Calculated properties

## MgF₂(110) surface, top Mg atom (originally bonded to 5 F) carrying 1 PMe3, 1.58 nm² slab cell
r²SCAN+rVV10 results
Mg Bader charge: 1.77 e
total ligand charge from Bader analysis: 0.07 e
outward displacement of the Mg atom: 0.15 Å
minimum bond length of the Mg atom to the surface: 2.00 Å
number of unbroken bonds between the Mg atom and the surface: 5

## InGaZnO₄ in the amorphous state, Zn atom (neighbours O at 1.92 and 2.00 Å; nearest metal Zn at 2.74 Å; 1.84 Å from the defect) with the most spin in its sphere at an O vacancy (charge +1; the missing O was bonded to 1 Ga and 2 Zn; nearest metals Zn at 1.8 Å, Zn at 2.6 Å, Ga at 3.5 Å, Zn at 3.6 Å and Zn at 3.6 Å)
DFT (r2SCAN) results
remark: a learned potential made the glass; it may ionize in a larger cell; this form is never the stable one in HSE06
N_s↑ − N_s↓ in the atom's PAW sphere: 0.155 electrons
atomic p spin population (PAW sphere): 0.064 electrons
n_d↑ − n_d↓ in the atom's PAW sphere: -0.002 electrons

## beta-Si₃N₄, complex formed by H at an interstitial site and Ti at the Si position, charge 0, spin 1/2, about Cs symmetry, nucleus: Si with 4 N at 1.73 to 1.74 Å, 4.64 Å from the atom with the most spin
r²SCAN on HSE06 geometries results
remark: the isotropic part lacks core polarization
²⁹Si isotropic hf coupling (A_xx + A_yy + A_zz)/3: -7.74 MHz
A_dip(²⁹Si) (A∥ = A_iso + 2A_dip): -0.54 MHz

## La-substituted wurtzite Al₀.₇₅Sc₀.₂₅N (2.08% cation-site substitution), zero pressure, one Al₃₅Sc₁₂LaN₄₈ SQS
DFT (PBEsol) results
remark: the same calculation in r2SCAN+rVV10 missed its lab check
thickness coupling coefficient kt²: 16.9 %

## B-Ta₂O₅ (C2/c), Ru at the Ta position
DFT (r2SCAN) results
remark: the spin is unsure
number of singly occupied orbitals in the -3 charge state: 0.0
Ru site-projected magnetic moment inside the PAW augmentation sphere, defect charge +2: 0.57 μB
Ru site-projected magnetic moment inside the PAW augmentation sphere, defect charge +1: 1.27 μB
Ru site-projected magnetic moment inside the PAW augmentation sphere, defect charge 0: 1.93 μB
Ru site-projected magnetic moment inside the PAW augmentation sphere, defect charge -1: 1.42 μB
Ru site-projected magnetic moment inside the PAW augmentation sphere, defect charge -2: 0.82 μB

## (2×1)-reconstructed Ge(100) surface with each dimer atom capped by a single H, etch step (*Ge)2(*GeH)GeF + HF(g) → (*Ge)2GeF2 + *GeH2 (HF breaking the Ge-Ge dimer bond), A_cell = 1.28 nm²
r²SCAN+rVV10 results
remark: its k-points omit Γ, so the gap may be too wide
slab valence band maximum (VBM) including surface states, relative to vacuum, before reaction: -5.22 eV
position of the slab's lowest empty level prior to reaction, with the vacuum level set to zero: -3.83 eV

## InAs (F-43m), Sb on As's site at the intrinsic stacking fault on (111), defect charge of 0
r²SCAN (VASP) results
remark: not checked against measurements; no larger than its uncertainty
change in the fault energy per 1% of sites (of the As sites, estimated for a dilute random solution): 0.1 mJ/m²

## otherwise clean GaAs(001) with the β2(2×4) reconstruction, reaction AsH3(g) + CH3* → AsH2* + CH4(g) (exchange with a surface group; the molecule's H atom bonds to the surface group's C atom, and the rest of the molecule stays on the surface) at a surface Ga atom at the trench's edge, H on an adjacent As, 2.55 nm² surface cell
RPBE//r²SCAN+rVV10 results
remark: not checked against measurements
E_a from the adsorbed state: 1.39 eV
transition-state energy relative to the separated reactants: 1.39 eV
reverse activation barrier measured from the adsorbed final state: 1.47 eV

## Si-Ge bond breaking by HF₂⁻(aq) in SiGe modeled as a SiH₂(OH)-Ge(SiH₃)₃ cluster, 1 M etchant, 3 more waters treated explicitly, associative channel
ωB97M-V/SMD//B3LYP-D4 results
remark: this method missed its lab check; the vibrations don't confirm a saddle
electronic energy change from the isolated reactants to transition state 2 (Si-Ge bond dissociation): -47.2 kJ/mol

## unsupported (-111) nanosheet comprising 5 cationic layers of m-ZrO₂ (P21/c), double-sided HCl adsorption, 1 per side per 44 Å² cell
r²SCAN on r²SCAN+rVV10 geometries results
remark: not checked against measurements
surface energy (mean of both faces, relative to the crystal and free HCl at 0 K): 0.44 J m-2
E − E_ref (ref.: bulk monoclinic P21/c with isolated HCl at 0 K): 122.5 meV per cation
adsorption energy per HCl relative to the bare film (negative if favorable): -1.933 eV

## amorphous In-Ga-Zn oxide (In:Ga:Zn = 10:1:1), Zn atom (bonded to 4 O at 1.92 to 2.06 Å), defect-free, quenched sample 4
DFT (r2SCAN) results
remark: such values missed their lab check; a learned potential made the glass
nuclear quadrupole coupling constant C_Q of ⁶⁷Zn: 17.2 MHz
asymmetry η_Q of the quadrupole coupling tensor: 0.56

## ethylbenzene/Ru(10-15) adlayer system, 1.69 nm² cell, PhEt: ethylbenzene
rev-vdW-DF2 results
remark: not checked against measurements; at best metastable in rev-vdW-DF2; a forced packing, past saturation
mean energy of adsorption per adsorbed species at 3.0 nm⁻² (more negative = stronger binding, zero = unbound): -1.51 eV

## a vacancy of O at the 180° domain wall on (010) in polar orthorhombic (Pca21) Hf0.5Zr0.5O2, with the tetragonal pattern kept and the polar layers in register, cations ordered in planes that alternate along c, charge +2, defect at (0.25, 0.25, 0.25) of the non-polar parent's cell, 4-fold O site, one defect per 53 Å² of wall
LDA on r²SCAN+rVV10 geometries results
remark: not checked against measurements; uncorrected for its images' field, which can attract the wall
abs(ΔE) between the two domains: 0.077 eV

## aqueous species Co(C₃H₄N₂)₂(H₂O)₄²⁺, octahedral, quartet, ligand bound by 2 ring N, protonated at ring N ×2; ligand, in any protonation state: pyrazole
B3LYP-D4/C-PCM with 12 explicit outer waters results
average distance between Co and the coordinating ring N of the ligand: 2.104 Å
Co–water bond distance (avg.): 2.151 Å
n_HB donated to outer-shell waters: 8
number of hydrogen bonds accepted from outer-sphere water molecules: 1

## NiSi (Pnma), dissolved Au, chemical potentials bounded by the elemental phases or spontaneous vacancy formation, competing compounds not considered
DFT (r2SCAN) results
remark: not checked against measurements
equilibrium E_a for interstitial diffusion from the ground-state site, Ni-rich: 4.06 eV
equilibrium E_a for interstitial diffusion from the ground-state site, Si-rich: 3.81 eV

## monoclinic ZrO₂(010) sandwiched between TiN(001) electrodes with an excess of 5.5 O atoms/nm², O atom (bonded to 1 H at 1.02 Å, 1 Ti at 2.02 Å and 1 Zr at 2.06 Å; bonded to the added H; 2.0 Å into the monoclinic ZrO2(010) from the electrode's outer plane) at H on O's site (2.0 Å into the monoclinic ZrO2(010) from the electrode's outer plane) in a stack
DFT (r2SCAN) results
remark: one small model of the interface; includes a wider rearrangement of the stack; atoms move off their sites
ground-state net Bader charge on the oxygen atom: -1.29 e
number of electrons gained by the core-ionized atom in bands within ~1 eV of E_F: 0.00